Calculated properties

Crystal, System, Theory, Remark, Result
substitutional In on an Hf site near the amorphous HfO2/amorphous InGaZn4O7 interface, "within a-HfO2, 0.7 Å beyond interface 1, first shell of 5 O", HISS, one site in one model; the same calculation in HSE06 missed its lab check, (+1/-1) charge transition level above the VBM of amorphous InGaZn4O7 2.06 eV
oxygen vacancy near the a-Al2O3/a-InGaZn4O7 interface, "site with 2 Al and 1 Zn neighbors in amorphous Al2O3, 0.7 Å away from interface 1", TASK, one site in one model; one charge is only metastable; includes a wider rearrangement of the stack; not converged with the cell's size; a lower structure may be missing; the same calculation in HSE06 missed its lab check, (+2/+1) charge transition level above the VBM of amorphous InGaZn4O7 3.06 eV; (+2/0) charge transition level above the VBM of amorphous InGaZn4O7 2.41 eV